{"compound": "Ba5Te3SSe", "space_group": "Cm", "system": "applied [001]–[010] shear of +5.4%", "method": "PET-OMAD-S (machine-learned potential)", "remark": "without LO-TO splitting", "highest optical phonon frequency at Γ [1/cm]": 184}
{"compound": "Bi2Mg2S4BrCl", "space_group": "Cm", "method": "PBEsol", "static dielectric constant ε0": 22}
{"compound": "AgNi2V", "space_group": "P4/mmm", "system": "in the unit cell of VPd2Ag", "method": "r²SCAN+rVV10", "density of states N(E) averaged over approximately EF ± 0.2 eV [states/eV per atom]": 1.056, "mean Fermi velocity ⟨vF⟩ [10⁵ m/s]": 2.487}
{"compound": "HfZrS3Se", "space_group": "Cm", "method": "optPBE-vdW", "remark": "doubtful", "average electron effective mass [m₀]": 0.64}
{"compound": "Fr2BaSrF6", "space_group": "Fm-3m", "system": "-1% biaxial strain in the (111) plane", "method": "r²SCAN+D3(BJ)", "volume per atom [A^3/atom]": 23}
{"compound": "TaHf2ZrN4", "space_group": "P2/m", "method": "PBEsol", "min. optical phonon freq. at Γ (imag. as negative) [1/cm]": 105.5}
{"compound": "AlYF6", "space_group": "Fm-3m", "system": "+1.5% (001) biaxial strain", "method": "PBEsol", "remark": "without LO-TO splitting", "highest optical phonon frequency at Γ [1/cm]": 624}
{"compound": "AlPtPd2", "space_group": "P4/mmm", "method": "PBEsol+DMFT", "largest persistent d-electron local moment in the paramagnet [μB]": 0.000, "maximum short-time (τ = 0) d-shell moment [μB]": 0.692, "mass enhancement m*/m": 1.012}
{"compound": "VO", "space_group": "P4/nmm", "system": "+0.75% shear strain between [100] and [001]", "method": "MACE-MPA-0 (machine-learned potential)", "remark": "doubtful: it relaxed to a cell whose proportions differ from the given one's by over 8%", "E(ε) − E(0) [meV atom⁻¹]": 0.109, "stress in shear [GPa]": 0.389}
{"compound": "AlIn2P2As", "space_group": "P3m1", "system": "+1% (0001) biaxial strain", "method": "PBEsol", "E(ε) − E(0) [meV atom⁻¹]": 2.160, "mean in-plane stress σ∥ (positive = tensile) [GPa]": 1.400}
{"compound": "Sc2InYTe2", "space_group": "P4mm", "method": "LDA", "remark": "doubtful: it includes the strain energy of another functional's geometry", "enthalpy of mixing ΔH_mix from the P4/nmm end members YScTe and InScTe [meV atom⁻¹]": 49.80}
{"compound": "Al2ZnPtLa", "space_group": "I4mm", "system": "in the unit cell of SrPtZnAl2", "method": "HSE06", "calculated bandgap [eV]": 0.0}